| Formula | Space group | Case | Functional | Computed smallest direct gap [eV] |
|---|---|---|---|---|
| ScCl3 | R-3 | +1.5% biaxial strain in the (0001) plane | HSE06+D3(BJ) | 5.383 |